At the optB88-vdW//rev-vdW-DF2 level, *MoF5 + *SiCl3 → *MoF4 + *SiCl3F on Si-terminated Mo5Si3(110) (remark: this method puts whole depositions too far uphill) shows a surface reaction energy ΔE, each adsorbate in its own cell of 0.46 eV.
At the HSE06 (partly with r2SCAN force constants) + T-matrix level, a Pt substitutional on Ga in rhombohedral Ga1 In1 O4 Zn1 [R3m] (ordered model, neutral, 1 unpaired electron) (remark: not checked against measurements; leaves out scattering by the defect's spin or reorientation; the real, disordered material conducts heat much less well) shows a lowest resonance frequency in phonon scattering from the phase shifts, including broad resonances of 2.0 THz.
At the r2SCAN molecular dynamics level, the B knock-on in cubic B1 N1 [F-43m] (bonded to 4 N, 184-atom cell at 0 K, kicked along [-1 0.15 0.55], 46° from pointing at a bonded neighbour, on a line that passes 0.7 Å from the N atom 2.9 Å ahead, one trajectory after a recoil of 97.2 eV) shows a distance between the recoiling atom and its original site 258.46 fs into the recoil of 2.53 Å.
At the DD-PBE0 on HSE06 geometries level, a Zr substitutional on Si next to a B substitutional on Si in α-quartz SiO2 (charge 0, spin 1/2, about C1 symmetry, nucleus: Si with 4 O at 1.60 to 1.64 Å, 3.01 Å from the atom with the most spin) (remark: the isotropic part lacks core polarization) shows a ²⁹Si isotropic hf coupling (A_xx + A_yy + A_zz)/3 of 13.9 MHz and an anisotropic ²⁹Si hyperfine constant b (A∥ = a + 2b) of -0.48 MHz.
At the DFT-HSE06 level, a Zn substitutional on Ga next to a Ca substitutional on Ga in wurtzite GaN [P63mc] (charge -1, spin 1/2, about Cs symmetry, nucleus: Ga with 4 N at 1.91 to 1.96 Å, 3.42 Å from the atom with the most spin, mean of 2 alike) (remark: the isotropic part lacks core polarization) shows a ⁶⁹Ga principal hyperfine coupling constant (smallest in magnitude) of -5.97 MHz, a gallium-69 hyperfine parameter along the principal axis of second-strongest coupling of -7.07 MHz and a gallium-69 hyperfine parameter along the principal axis of strongest coupling of -7.37 MHz.
According to transition-state theory on r2SCAN+rVV10 with PBEsol's prefactor, a single Fe adatom at a densely packed step edge of Nb(110) (remark: this method missed its lab check on barriers; the adatom is metastable, as it's lower once it enters or rearranges the surface; the slab's magnetism may be an artefact) has a rate constant k(25 °C) per path for terrace hops of 4.6e+07 s⁻¹, a rate constant k(100 °C) per path for terrace hops of 3.9e+08 s⁻¹, a rate constant k(250 °C) per path for terrace hops of 4.5e+09 s⁻¹ and a rate constant k(400 °C) per path for terrace hops of 1.7e+10 s⁻¹.
At the B3LYP-D4/C-PCM level, the aqueous cleavage of the Si-N bond of Si(NHSiH3)(NH2)2-NHSiH3 (a cluster model of silicon nitride) by two HF (3 further explicit waters, etchant at 1 mol/L, its parts already together, associative path) (remark: this method missed its lab check; probably overstates the barrier, as another protonated group would leave first; ωB97M-V's Si-N barriers are far below those from measured etch rates) shows a ΔG(lower → upper point) at T = 25 °C using the barrier-determining pair from ωB97M-V of 43.2 kJ mol⁻¹.
According to r2SCAN+rVV10, the reaction HF(g) → HF(surface, split or whole) on hexagonal La2O3(0001), originally bare, with an adsorbed HF density of 11.6 nm⁻² (1.20 nm² cell) (remark: not checked against measurements; a rebuilt layer, which a real surface needn't reach) has a mean ΔE_rxn from zero up to this coverage of -2.26 eV and a mean ΔE_rxn from 7.5 nm⁻² up to this coverage of -1.55 eV.
At the harmonic transition-state theory on rev-vdW-DF2 level, the reaction SiHCl3* → SiCl3* + H* on Si-terminated NbSi2(10-12) precovered with 5.2 I per nm² (1.53 nm² cell) (remark: this method missed its lab check on clean surfaces' barriers; the surface itself rearranges; may be too fast, as any rise to the separated fragments isn't counted) shows a log10 of the forward rate constant in s⁻¹ at 200 °C of 3.3, a log10 of the forward rate constant in s⁻¹ at 300 °C of 4.8 and a log10 of the forward rate constant in s⁻¹ at 400 °C of 5.8.
According to r2SCAN+rVV10, t-phase HfO2 (space group P42/nmc) with 3.12 cation% Sc and 3.12 cation% V (stress-free, one quasi-random Hf30ScVO64 cell) has an average AIM (Bader) charge of Sc of 2.14 e, an average AIM (Bader) charge of Hf of 2.74 e, an average AIM (Bader) charge of V of 2.32 e and an average AIM (Bader) charge of O of -1.35 e.
At the DD-PBE0 on HSE06 geometries level, a Ga vacancy next to a Te substitutional on P in 3C-GaP (charge +1, spin 3/2, about C3v symmetry, nucleus: P with 4 Ga at 2.36 to 2.37 Å, 3.79 Å from the atom with the most spin, mean of 3 alike) (remark: the ground state is unsure; the isotropic part lacks core polarization) shows a ³¹P isotropic hyperfine interaction a_iso of 13.0 MHz and an axial hyperfine parameter b of phosphorus-31 (with A∥ = a + 2b) of 6.57 MHz.
At the HSE06 ΔSCF on r2SCAN geometries level, a Ga atom (neighbours O at 1.85, 1.89, 1.91 and 1.93 Å; nearest metal Ga at 3.05 Å; 3.97 Å from the defect) at an O vacancy (charge +2; the missing O was bonded to 3 Ga; nearest metals Ga at 1.9 Å, Ga at 2.8 Å, Ga at 2.9 Å, Ga at 3.1 Å and Ga at 3.6 Å) in amorphous GaZnO_x (Ga/Zn = 5/1) (remark: not checked against measurements; a learned potential made the glass; includes a lasting rearrangement of the glass; without the cell's charged background, about 0.2 eV higher per unit of positive charge) shows a ΔE_B(Ga 2p) with respect to the pristine-film Ga average of 0.76 eV.